{"compound": "Co2FeSe4", "space_group": "C2/m", "method": "PBE", "cell volume per atom [Å^3/atom]": 16.6}
{"compound": "CoWP", "space_group": "Pnma", "system": "(001) surface, 6.7 Å film", "method": "r²SCAN", "density of states N(E) averaged over approximately EF ± 0.2 eV [states/eV per atom]": 0.602}